How well do first-principles methods describe MgS (F-43m)?

Lattice constant a
- experiment: 5.62 Å (zincblende)
- calculated, PBE0: 5.663 Å
- calculated, HSE06+D3: 5.593 Å
- calculated, DFT-PBE: 5.696 Å
- calculated, HSEsol: 5.634 Å
- calculated, B3LYP: 5.701 Å
- calculated, DFT-r2SCAN: 5.662 Å
- calculated, LAK: 5.66 Å
- calculated, AM05: 5.672 Å
- calculated, DFT-HSE06: 5.663 Å
- calculated, DFT-PBEsol: 5.649 Å
- calculated, PBE+D3: 5.627 Å
- calculated, OFR2: 5.625 Å
- calculated, DFT (LDA): 5.593 Å
- calculated, SCAN: 5.643 Å